Calculated properties

| Crystal | System | Method | Remark | Result |
|---|---|---|---|---|
| low-cristobalite SiO$_2$(101) (single-silanol coverage: 4.9 nm⁻²) | band of the umbrella of CH3 bonded to Si (3 modes per cell) at the reacting site before the step O-SiMe3* + Si2Cl6 → O-Si(SiCl3)Cl2* + SiMe3Cl (earlier: SiMe3(NMe2) binds at O-H and loses NMe2 as HNMe2; SiCl3 = trichlorosilyl), slab model with a cell area of 1.6 nm² | PBEsol | such values missed their lab check in r2SCAN+rVV10 | intensity-weighted average harmonic wavenumber 1216 1/cm |
| amorphous InGaZnO$_4$ with no adsorbates | band of the Al-C stretch of CH3 bonded to Al (one mode per cell) at the reacting site before the step AlMe2* → AlMe* + Me* (earlier: AlMe3 monomer dissociates at its bond to Me), slab model with a cell area of 1.2 nm² | rev-vdW-DF2 | such values missed their lab check in r2SCAN+rVV10; one small patch, and a learned potential made the glass | wave number (harmonic) 546 1/cm |
| bare silicon (001) surface with a 2×1 reconstruction | band of the symmetric Si-Cl stretch of Cl bonded to Si (one mode per cell) at the reacting site after the step SiH2Cl2(g) → SiHCl2* + H* (at the two atoms of one dimer (bare Si and bare C)), slab model with a cell area of 2.4 nm² | rev-vdW-DF2 | the product may have lower forms | wave number (harmonic) 482 1/cm |
| β-Si$_3$N$_4$(0001) covered with OH (6.0 nm⁻²) and NH (6.0 nm⁻²) | band of the N-H stretch of hydrogen-bonded NH bonded to two Si (one mode per cell) at the reacting site after the step O-H* + HfCl4 → O-HfCl3* + HCl, slab model with a cell area of 1.5 nm² | HSE06-D3(BJ) | such values missed their lab check in r2SCAN+rVV10; the product may have lower forms | wave number (harmonic) 3544 1/cm |